Q: What does r2SCANh give for delafossite RhCuO2?
A: The magnetic moment per atom is 0.00 μB/atom.